DFT results

| formula | case | functional | remark | out-of-plane polar cation–anion displacement δ_z in cation plane 7 [Å] | out-of-plane polar cation–anion displacement δ_z in cation plane 8 [Å] |
|---|---|---|---|---|---|
| short-circuited metal-insulator-metal stack (metal: W(110), insulator: wurtzite Al0.75Y0.25N(0001)) | 8 cation planes thick, ordered alloy with zigzag chains of the rarer cation, bcc W strained to fit the film, single domain, planes counted from the interface that the polarization points away from | r²SCAN+rVV10 | not checked against measurements; the electrode is strained by up to 5.4%; an interface reacted | 0.61 | 0.44 |